Computed values

compound  space group  functional  nearest neighbours (U–Cl) [Å]  nearest neighbours (Na–Cl) [Å]  nearest neighbours (Tl–Cl) [Å]
Cl6NaTlU  #163  r2SCAN+U  2.64  2.81  3.21